Mg6Pd5HfBr36 [C2]; r2SCAN meta-GGA; shear modulus of elasticity 6 GPa; Young's modulus E 16 GPa
MgThN2 [R-3m]; r2SCAN+rVV10; shear modulus of elasticity 48 GPa; Young's modulus E 129 GPa
Sc2Nb5C5 [P-1]; r2SCAN meta-GGA; shear modulus of elasticity 125 GPa; Young's modulus E 310 GPa
Y5Pd2Au [P4/ncc]; r2SCAN meta-GGA; shear modulus of elasticity 15 GPa; Young's modulus E 41 GPa
AcNiC2 [Amm2]; r2SCAN meta-GGA; shear modulus of elasticity 76 GPa; Young's modulus E 191 GPa
Ti2Fe3Al [P6_3/mmc]; r2SCAN meta-GGA; shear modulus of elasticity 86 GPa; Young's modulus E 214 GPa
LiTlBaMgMoO4(PO4)2 [P-3]; r2SCAN+rVV10; shear modulus of elasticity 33 GPa; Young's modulus E 84 GPa
Gd2LuMg2Si3O11N [I-4]; r2SCAN meta-GGA; shear modulus of elasticity 95 GPa; Young's modulus E 239 GPa
Ba2Ta7O9S [P4/nmm]; r2SCAN meta-GGA; shear modulus of elasticity 97 GPa; Young's modulus E 242 GPa
Hg2SiO4 [Fddd]; r2SCAN meta-GGA; shear modulus of elasticity 23 GPa; Young's modulus E 63 GPa
GaTi4Se8Cl3 [P3m1]; r2SCAN+rVV10; shear modulus of elasticity 14 GPa; Young's modulus E 36 GPa
Re9Al8Si10 [I4mm]; DFT (PBEsol); shear modulus of elasticity 167 GPa; Young's modulus E 402 GPa
Bi2Ge4O11 [P4_2/m]; r2SCAN meta-GGA; shear modulus of elasticity 11 GPa; Young's modulus E 30 GPa
Ba9PbBi16O34 [P1]; r2SCAN meta-GGA; shear modulus of elasticity 18 GPa; Young's modulus E 46 GPa
Sc8Zr4ReCo2InSi2 [Immm]; r2SCAN meta-GGA; shear modulus of elasticity 56 GPa; Young's modulus E 139 GPa
Nb12Sb7Te21 [R3m]; r2SCAN+rVV10; shear modulus of elasticity 70 GPa; Young's modulus E 170 GPa
Sr4SnSe2S3 [Imm2]; r2SCAN meta-GGA; shear modulus of elasticity 28 GPa; Young's modulus E 71 GPa
TiW2Au [P4/nmm]; r2SCAN meta-GGA; shear modulus of elasticity 103 GPa; Young's modulus E 269 GPa
NaInS2 [R-3m]; r2SCAN meta-GGA; shear modulus of elasticity 33 GPa; Young's modulus E 82 GPa
Tm2Ni2O7 [Fd-3m]; r2SCAN+U; shear modulus of elasticity 126 GPa; Young's modulus E 317 GPa
HfGeO4 [I41/a]; r2SCAN meta-GGA; shear modulus of elasticity 104 GPa; Young's modulus E 273 GPa
PbSbF7 [P-1]; r2SCAN meta-GGA; shear modulus of elasticity 15 GPa; Young's modulus E 38 GPa
KEuSi [Cmcm]; r2SCAN+rVV10; shear modulus of elasticity 10 GPa; Young's modulus E 25 GPa
CoNi2Zn [Fm-3m]; r2SCAN meta-GGA; shear modulus of elasticity 49.2 GPa; Young's modulus E 136 GPa
YScZr4V6N6 [Pmm2]; r2SCAN meta-GGA; shear modulus of elasticity 123 GPa; Young's modulus E 306 GPa
Hf2TiTa5Au2 [Pmma]; r2SCAN meta-GGA; shear modulus of elasticity 55 GPa; Young's modulus E 148 GPa
LaPd6Sn [P4/mmm]; r2SCAN meta-GGA; shear modulus of elasticity 46 GPa; Young's modulus E 124 GPa
D019 MoRh3; r2SCAN meta-GGA; shear modulus of elasticity 142 GPa; Young's modulus E 367 GPa
WCoB [Pnma]; r2SCAN+rVV10; shear modulus of elasticity 219 GPa; Young's modulus E 547 GPa
Bi2In13Se21 [P-3]; r2SCAN+rVV10; shear modulus of elasticity 22 GPa; Young's modulus E 56 GPa
Mn4Pt5 [I4/mmm]; DFT-LDA; shear modulus of elasticity 114 GPa; Young's modulus E 291 GPa
CoGa5O9 [P-3]; r2SCAN meta-GGA; shear modulus of elasticity 110 GPa; Young's modulus E 285 GPa